DFT results

* B at the Σ5 (001) twist grain boundary in bcc W, 1.0 solute atoms per nm²: r²SCAN (remark: this method missed its lab check) ΔE_seg of the lowest-energy segregation site vs. the most stable bulk W site (negative = favourable) -4.51 eV